{"compound": "CsP₇(110) slab", "space_group": "#57", "system": "top layer P, then 3 P (out of 7 P), a half-occupied layer of P, 2 P, 2 P, a half-occupied layer of P, 4 P (out of 7 P) and 2 Cs", "method": "r2SCAN+rVV10", "position of filled surface states above the valence band edge [eV]": 0.68, "isotropic surface stress f (tensile positive) [N/m]": -0.1}
{"compound": "chalcopyrite CaGeN₂(101) slab", "system": "top layer a half-occupied layer of N, then Ca", "method": "r2SCAN", "position of filled surface states above the valence band edge [eV]": 0.42, "depth of empty surface states below the conduction band minimum [eV]": 1.45, "isotropic surface stress f (tensile positive) [N/m]": 0.2}
{"compound": "CoF₄Li(010) slab", "space_group": "#14", "system": "top layer F, then F and LiCo", "method": "r2SCAN+U", "position of filled surface states above the valence band edge [eV]": 0.54, "isotropic surface stress f (tensile positive) [N/m]": 0.3}
{"compound": "hexagonal elpasolite CrCs₂F₆Na(011̄2) slab", "system": "top layer Cs, then F", "method": "r2SCAN+U", "position of filled surface states above the valence band edge [eV]": 0.13, "isotropic surface stress f (tensile positive) [N/m]": 0.3}
{"compound": "C₂₀H₁₂Cd₃N₁₄S₆(110) slab", "space_group": "#2", "system": "top layer S (out of CS), then C (out of CS) and CdCN", "method": "r2SCAN+rVV10", "position of filled surface states above the valence band edge [eV]": 0.50, "isotropic surface stress f (tensile positive) [N/m]": 0.1}
{"compound": "FGaO₄S(111̄) slab", "space_group": "#15", "system": "top layer O, then S, O and 2 O", "method": "r2SCAN", "position of filled surface states above the valence band edge [eV]": 1.03, "isotropic surface stress f (tensile positive) [N/m]": 1.2}
{"compound": "O₂₄P₆V₄Zn₃(001) slab", "space_group": "#2", "system": "top layer O, then V, O and P", "method": "r2SCAN+U", "position of filled surface states above the valence band edge [eV]": 0.32, "isotropic surface stress f (tensile positive) [N/m]": 0.2}
{"compound": "GaLa₃MnS₇(101̄0) slab", "space_group": "#173", "system": "top layer S, then S and La", "method": "r2SCAN", "position of filled surface states above the valence band edge [eV]": 0.26, "isotropic surface stress f (tensile positive) [N/m]": 1.1}
{"compound": "Ca₂Ge₂O₁₀TiZr(110) slab", "space_group": "#2", "system": "top layer O, then O, O, O and Ca₂ZrTiGe₂O₂", "method": "r2SCAN", "position of filled surface states above the valence band edge [eV]": 0.56, "isotropic surface stress f (tensile positive) [N/m]": 1.9}
{"compound": "KHC₂O₄ (potassium hydrogen oxalate)", "space_group": "#14", "system": "(112̄) surface, top layer O, then K", "method": "r2SCAN+rVV10", "position of filled surface states above the valence band edge [eV]": 0.35, "isotropic surface stress f (tensile positive) [N/m]": -0.1}
{"compound": "NaBC₄O₈ (sodium bis(oxalato)borate)", "space_group": "#63", "system": "(100) surface, top layer O, then O and C", "method": "r2SCAN", "position of filled surface states above the valence band edge [eV]": 0.16, "isotropic surface stress f (tensile positive) [N/m]": 0.0}
{"compound": "Mg2InPN4", "space_group": "Pmn21", "system": "(010) surface, ending in Mg2N2 over PN", "method": "r2SCAN", "position of filled surface states above the valence band edge [eV]": 0.36, "depth of empty surface states below the conduction band minimum [eV]": 0.10, "isotropic surface stress f (tensile positive) [N/m]": -0.4}
{"compound": "pyrochlore Lu2Ti2O7", "space_group": "Fd-3m", "system": "(110) surface, ending in half a plane of LuTi over 2 O", "method": "r2SCAN", "position of filled surface states above the valence band edge [eV]": 0.17, "isotropic surface stress f (tensile positive) [N/m]": 2.0}
{"compound": "Ba₂LaO₆Ta(111) slab", "space_group": "#14", "system": "top layer 2 O, then 2 O and O", "method": "r2SCAN", "position of filled surface states above the valence band edge [eV]": 0.17, "isotropic surface stress f (tensile positive) [N/m]": 0.3}
{"compound": "breyite (calcium metasilicate)", "system": "(100) surface, top layer O (out of CaO), then O, Ca (out of CaO) and SiO", "method": "r2SCAN", "position of filled surface states above the valence band edge [eV]": 1.00, "depth of empty surface states below the conduction band minimum [eV]": 0.26, "isotropic surface stress f (tensile positive) [N/m]": 1.1}
{"compound": "Ge₄Lu₆O₁₇(102̄) slab", "space_group": "#13", "system": "top layer O, then a half-occupied layer of O and Lu", "method": "r2SCAN", "position of filled surface states above the valence band edge [eV]": 0.15, "isotropic surface stress f (tensile positive) [N/m]": 1.0}
{"compound": "F₆GaLiPd(101̄0) slab", "space_group": "#163", "system": "top layer a half-occupied layer of Pd₂F₄, then LiGaF₄", "method": "r2SCAN", "position of filled surface states above the valence band edge [eV]": 0.62, "depth of empty surface states below the conduction band minimum [eV]": 0.35, "isotropic surface stress f (tensile positive) [N/m]": -0.8}
{"compound": "O₆Sr₂TaTm(010) slab", "space_group": "#14", "system": "top layer O, then O and SrO", "method": "r2SCAN", "remark": "4f levels left out", "position of filled surface states above the valence band edge [eV]": 0.71, "isotropic surface stress f (tensile positive) [N/m]": 1.0}
{"compound": "O₃VZn(101) slab", "space_group": "#63", "system": "top layer O3VZn, then O3VZn", "method": "r2SCAN+U", "position of filled surface states above the valence band edge [eV]": 0.12, "depth of empty surface states below the conduction band minimum [eV]": 0.39, "isotropic surface stress f (tensile positive) [N/m]": 1.7}
{"compound": "C₁₂H₁₂HoNaO₁₂(021) slab", "space_group": "#20", "system": "top layer HO (out of CHO₂), then O, a half-occupied layer of O, CO (out of CHO₂) and C₂H₂", "method": "r2SCAN+rVV10", "remark": "4f levels left out", "position of filled surface states above the valence band edge [eV]": 1.55, "isotropic surface stress f (tensile positive) [N/m]": 0.0}
{"compound": "Ba2CrO4", "space_group": "P21/c", "system": "(011) surface, ending in O over O and Ba", "method": "r2SCAN+U", "position of filled surface states above the valence band edge [eV]": 0.65, "depth of empty surface states below the conduction band minimum [eV]": 0.34, "isotropic surface stress f (tensile positive) [N/m]": 0.3}
{"compound": "Tutton salt Tl₂Zn(SO₄)₂·6H₂O(001) slab", "system": "top layer H (out of OH₂), then a half-occupied layer of H, OH (out of OH₂), 2 O, H, Tl, O, SH, O, O, H, ZnO₂, H, O, O, SH, O, Tl, H, 2 O, OH₂, 2 H, OH₂ and 2 O", "method": "r2SCAN", "position of filled surface states above the valence band edge [eV]": 0.32, "isotropic surface stress f (tensile positive) [N/m]": 0.2}
{"compound": "As₂NiO₆(101̄1) slab", "space_group": "#162", "system": "top layer O, then O and As", "method": "r2SCAN+U", "position of filled surface states above the valence band edge [eV]": 0.61, "depth of empty surface states below the conduction band minimum [eV]": 0.17, "isotropic surface stress f (tensile positive) [N/m]": 1.7}
{"compound": "O₁₅S₂Sb₆(110) slab", "space_group": "#37", "system": "top layer a half-occupied layer of O, then S (out of OS), O, O (out of OS), O, Sb, a half-occupied layer of O and Sb", "method": "r2SCAN", "position of filled surface states above the valence band edge [eV]": 0.53, "depth of empty surface states below the conduction band minimum [eV]": 0.17, "isotropic surface stress f (tensile positive) [N/m]": -0.1}
{"compound": "ZnSiN2", "space_group": "I-42d", "system": "(102) surface, ending in N over Zn2Si2N2", "method": "r2SCAN", "position of filled surface states above the valence band edge [eV]": 1.11, "depth of empty surface states below the conduction band minimum [eV]": 0.59, "isotropic surface stress f (tensile positive) [N/m]": -1.0}
{"compound": "Mg₂P₂Sr(101̄2) slab", "space_group": "#164", "system": "top layer P, then Mg", "method": "r2SCAN", "position of filled surface states above the valence band edge [eV]": 0.23, "isotropic surface stress f (tensile positive) [N/m]": 0.1}
{"compound": "beta-tungsten trioxide(101) slab", "space_group": "#60", "system": "top layer 0.5 W (out of WO), then W₀.₅O (out of WO), 2 O, 2 O, WO, WO and 2 O", "method": "r2SCAN", "position of filled surface states above the valence band edge [eV]": 0.15, "isotropic surface stress f (tensile positive) [N/m]": 2.3}
{"compound": "K₂Na₃P₃Si(101) slab", "space_group": "#62", "system": "top layer Na, then P", "method": "r2SCAN+rVV10", "position of filled surface states above the valence band edge [eV]": 0.44, "isotropic surface stress f (tensile positive) [N/m]": 0.0}
{"compound": "CaSn(BO3)2", "space_group": "R-3", "system": "(0001) surface, ending in half a plane of Ca over BO3", "method": "r2SCAN", "position of filled surface states above the valence band edge [eV]": 0.52, "depth of empty surface states below the conduction band minimum [eV]": 0.48, "isotropic surface stress f (tensile positive) [N/m]": -2.1}
{"compound": "Ba₂CrNbO₆(112̄2) slab", "space_group": "#194", "system": "top layer O (out of BaO₃), then a half-occupied layer of BaO, O, Nb, BaO₂ (out of BaO₃), Cr, BaO₃, Cr, BaO₃, Nb, O, BaO, O, Nb, BaO₃ and Cr", "method": "r2SCAN+U", "position of filled surface states above the valence band edge [eV]": 0.32, "depth of empty surface states below the conduction band minimum [eV]": 0.25, "isotropic surface stress f (tensile positive) [N/m]": 0.0}
{"compound": "B₃BeNaO₆(110) slab", "space_group": "#33", "system": "top layer O, then Na", "method": "r2SCAN", "position of filled surface states above the valence band edge [eV]": 2.22, "isotropic surface stress f (tensile positive) [N/m]": -1.1}
{"compound": "La₃O₆Y(101̄1) slab", "space_group": "#148", "system": "top layer a half-occupied layer of Y, then O", "method": "r2SCAN", "position of filled surface states above the valence band edge [eV]": 0.91, "depth of empty surface states below the conduction band minimum [eV]": 2.00, "isotropic surface stress f (tensile positive) [N/m]": -0.1}